DFT results

| crystal | symmetry | system | theory | binding energy of one added O atom [eV] | volume that one added O atom takes up [Å³] | change of the cell's net moment with one O atom added [μB] |
|---|---|---|---|---|---|---|
| Cs2SnO3 | Cmcm | interstitial O | r2SCAN | -0.34 | 11.7 | 0.00 |
| Ruddlesden-Popper TiSr$_{2}$O$_{4}$ | No. 139 | native O interstitial (O$_{\mathrm{i}}$) | r2SCAN | -0.68 | 7.5 | 0.00 |